Computed values

Q: What does HSE06 ΔSCF on r2SCAN+rVV10 geometries give for a surface O atom (bonded to 2 Al, and to C of the adsorbate; accepting an H bond from O; level with the adsorbate-free surface's top heavy atom) beside reacted CH2 (turned into CH3 (with H from the slab, on O)) on (0001)-oriented α-Al₂O₃ with its surface hydroxylated to 15.3 bridging OH per nm² (coverage 0.73 per nm²) (remark: other products may be lower)?
A: The core-level O 1s binding energy (from the vacuum level of the adsorbate-free surface, calibrated to one measured line) is 535.51 eV and the core-level O 1s binding-energy shift (relative to the substrate's own line) is 1.35 eV.

Task: estimate the r2SCAN ΔSCF on r2SCAN+rVV10 geometries result for a surface O atom (bonded to Si; accepting an H bond from N, accepting an H bond from O; 0.2 Å below the adsorbate-free surface's top heavy atom) beside reacted NMe3 (turned into C3H10N (with H from the slab, with no bond to the surface)) on amorphous SiO2 with 4.1 OH per nm² (coverage 0.69 per nm²) (remark: its lab check passed, but had no case like this; one small patch, and a learned potential made the glass; the surface is metastable, as it has a lower form; other products may be lower).
Answer: core-level O 1s binding energy (from the vacuum level of the adsorbate-free surface, calibrated to one measured line) 535.98 eV, core-level O 1s binding-energy shift (relative to the substrate's own line) -2.23 eV, initial-state part of the O 1s shift (relative to the substrate's own line) -1.94 eV and final-state (screening) part of the O 1s shift (relative to the substrate's own line) -0.29 eV

Task: estimate the r2SCAN ΔSCF on r2SCAN+rVV10 geometries result for an O atom (in Cl2HHfO; bonded to H and Hf, and to Hf of the surface; accepting an H bond from O) of the adsorbed product of the step O-HfCl3* + H2O → O-HfCl2(OH)* + HCl (earlier: HfCl4 binds at O-H and loses Cl as HCl) on a-HfO₂ functionalized with OH at 6.7 groups/nm² (coverage 0.84 per nm²) (remark: its lab check passed, but had no case like this; one small patch, and a learned potential made the glass; the product may have lower forms).
Answer: core-level O 1s binding energy (from the vacuum level of the adsorbate-free surface, calibrated to one measured line) 536.48 eV, core-level O 1s binding-energy shift (relative to the substrate's own line) 2.13 eV, initial-state part of the O 1s shift (relative to the substrate's own line) 1.14 eV and final-state (screening) part of the O 1s shift (relative to the substrate's own line) 0.99 eV